Calculated properties

free-standing (001) slab of polar orthorhombic (Pca21) ZrO₂ with 6 cation layers, polar axis c, with 2 × (OH⁻ added on the positive face and H⁺ added on the negative face) per 27 Å² cell, faces named by its polarization as cut
functional: r²SCAN+rVV10
remark: not checked against measurements; the film left that phase as it relaxed, and what it became depends on the search
slab energy in excess of the bulk crystal and free H₂O at 0 K, divided by the total area of both surfaces: 0.448 J m-2
relative energy (references: bulk monoclinic P21/c and free H₂O, 0 K): 159.0 meV per cation

a free-standing (101) film of 2 cation layers cut from polar orthorhombic (Pmn21) HfO2, indexed on a 3.4 × 5.1 × 3.8 Å cell, bare, faces named by its polarization as cut
functional: LDA on r²SCAN+rVV10 geometries
remark: not checked against measurements; the film left that phase as it relaxed, and what it became depends on the search
surface excess energy per unit area relative to the parent crystal, averaged over both sides: 1.588 J m-2
energy with respect to the bulk monoclinic (P21/c) phase: 1396.0 meV per cation
vacuum level offset ΔE_vac (positive polar face minus negative polar face): 0.00 eV

free-standing (100) slab of polar orthorhombic (Pca21) Hf₀.₅Zr₀.₅O₂ with 2 cation layers, polar axis along c, alternating Hf and Zr planes, clean surfaces labeled by the as-cut polarization
functional: r²SCAN on r²SCAN+rVV10 geometries
remark: not checked against measurements; the film left that phase as it relaxed, and what it became depends on the search
surface excess energy per unit area relative to the parent crystal, averaged over both sides: 1.393 J m-2
energy with respect to the bulk monoclinic (P21/c) phase: 1163.3 meV per cation
vacuum level offset ΔE_vac (positive polar face minus negative polar face): 0.00 eV